DFT results

Task: estimate the HSE06 result for the (10-10) surface of ThPtIn (P-62m) (6.5 Å film).
Answer: density of states within about 0.2 eV of the Fermi level 0.954 states/eV per atom

Q: What does r2SCAN+SOC give for tetragonal Pt-In compound Pt8In (I4/mmm, No. 139)?
A: The density of states within about 0.2 eV of the Fermi level is 0.954 states/eV per atom.

Q: What does HSE06+D3(BJ) give for a two-dimensional crystal of monoclinic TaW2SnS8 (tantalum tungsten tin sulfide) (Cm, No. 8) (2 monolayers)?
A: The density of states within about 0.2 eV of the Fermi level is 0.194 states/eV per atom.

Task: estimate the mBEEF result for cubic La6In2N (lanthanum indium nitride) (Fm-3m, No. 225).
Answer: density of states within about 0.2 eV of the Fermi level 0.734 states/eV per atom

Q: What does PBEsol give for a (100) film of TiNi2Al5 (about 8 Å thick (on the ordered crystal's own axes))?
A: The density of states within about 0.2 eV of the Fermi level is 0.541 states/eV per atom.

Task: estimate the HSE06 result for a thin (100)-oriented layer of HfTiV2O8 (hafnium titanium vanadium oxide) (thickness ≈ 10 Å, indices referred to the ordered cell, S substituted for the outermost O).
Answer: density of states within about 0.2 eV of the Fermi level 0.074 states/eV per atom, spin polarisation near the Fermi level 61.96 % and largest spin moment on one atom 1.277 μB

Q: What does PBEsol give for the (110) face of tetragonal Ag-Sn compound Ag4Sn (I4/m, No. 87) (slab thickness = 9.2 Å)?
A: The density of states within about 0.2 eV of the Fermi level is 0.304 states/eV per atom.

Q: What does rev-vdW-DF2 give for the (110) face of cubic Au-Al compound Au2Al (Fm-3m, No. 225) (slab thickness = 12.7 Å) (remark: doubtful)?
A: The density of states within about 0.2 eV of the Fermi level is 0.439 states/eV per atom.

Task: estimate the r²SCAN result for NbSnS4 (C2/m).
Answer: density of states within about 0.2 eV of the Fermi level 0.420 states/eV per atom

Q: What does r²SCAN give for monoclinic ordered Hf0.2Ti0.8C (C2/m, No. 12)?
A: The density of states within about 0.2 eV of the Fermi level is 0.131 states/eV per atom.

Task: estimate the PBEsol result for the (100) face of tetragonal Nb4CrN5 (niobium chromium nitride) (I4/m, No. 87) (slab thickness = 13.7 Å).
Answer: density of states within about 0.2 eV of the Fermi level 0.456 states/eV per atom, spin polarisation near the Fermi level 5.48 % and largest spin moment on one atom 1.476 μB

Q: What does HISS give for the (110) face of cubic Mn2FeGe (manganese iron germanide) (F-43m, No. 216) (slab thickness = 8.0 Å)?
A: The density of states within about 0.2 eV of the Fermi level is 0.196 states/eV per atom, the spin polarisation near the Fermi level is 55.73 % and the largest spin moment on one atom is 3.996 μB.

Q: What does LDA give for a thin (100)-oriented layer of Ca-Mg-Cu compound CaMg2Cu4 (thickness ≈ 13 Å, indices referred to the ordered cell)?
A: The density of states within about 0.2 eV of the Fermi level is 0.440 states/eV per atom.

Task: estimate the OFR2 result for tetragonal BaPt4Si4 (barium platinum silicide) (I4/m, No. 87).
Answer: density of states within about 0.2 eV of the Fermi level 0.264 states/eV per atom

Q: What does r²SCAN give for orthorhombic WMo2Ge6 (tungsten molybdenum germanide) (Fmmm, No. 69)?
A: The density of states within about 0.2 eV of the Fermi level is 0.165 states/eV per atom.

Task: estimate the vdW-DF-cx result for tetragonal Ni-Cu-Al compound Ni3CuAl2 (P4/mmm, No. 123).
Answer: density of states within about 0.2 eV of the Fermi level 0.505 states/eV per atom

Task: estimate the LDA result for a thin (100)-oriented layer of Ta4N5 (tantalum nitride) (around 14 angstroms thick, outermost nitrogen swapped out for oxygen).
Answer: density of states within about 0.2 eV of the Fermi level 0.324 states/eV per atom

Q: What does PBEsol give for the (110) surface of Mn2VS4 (C2/m) (9.2 Å film) (remark: doubtful)?
A: The density of states within about 0.2 eV of the Fermi level is 0.626 states/eV per atom, the spin polarisation near the Fermi level is -14.50 % and the largest spin moment on one atom is 3.114 μB.

Task: estimate the r2SCAN+SOC result for orthorhombic IrPdGe2 (iridium palladium germanide) (Pmn2_1, No. 31).
Answer: density of states within about 0.2 eV of the Fermi level 0.166 states/eV per atom

Q: What does r²SCAN give for the (110) surface of Ru2GeSi (Fm-3m) (8.4 Å film) (remark: doubtful)?
A: The density of states within about 0.2 eV of the Fermi level is 0.384 states/eV per atom.

Task: estimate the PBEsol result for the (100) surface of BaMnFeP2 (I-4m2) (3.8 Å film).
Answer: density of states within about 0.2 eV of the Fermi level 0.753 states/eV per atom, spin polarisation near the Fermi level -51.02 % and largest spin moment on one atom 2.984 μB

Q: What does r2SCAN+rVV10 give for the (100) face of orthorhombic CaNi2P4 (calcium nickel phosphide) (Fddd, No. 70) (slab thickness = 6.4 Å)?
A: The density of states within about 0.2 eV of the Fermi level is 0.481 states/eV per atom.

Q: What does vdW-DF-cx give for the (0001) face of rhombohedral Al (R-3m, No. 166) (slab thickness = 14.0 Å) (remark: doubtful)?
A: The density of states within about 0.2 eV of the Fermi level is 0.428 states/eV per atom.

Q: What does r2SCAN+SOC give for the (100) face of orthorhombic Ti-Nb-Mo compound TiNb2Mo3 (Cmm2, No. 35) (slab thickness = 9.5 Å)?
A: The density of states within about 0.2 eV of the Fermi level is 1.015 states/eV per atom.